r²SCAN run on interstitial B at the coincidence interface of Si-terminated CoSi2(111) with Si-terminated 3C-SiC(111), one solute atom per 1.10 nm², matched at 9:13 surface cells, rotated by 13.9°, SiC strained by 1.5% and 1.5% (remark: this method missed its lab check; an idealized interface, with no sites tried inside the SiC; it's nearly two separate defects in one place; on the faces it's nearly two separate defects) finished: Rice-Wang change in work of separation per solute atom, solute on the CoSi2 fracture surface (negative if embrittling) = 0.44 eV, change in work of separation per unit area, solute on the CoSi2 fracture surface = 0.06 J/m^2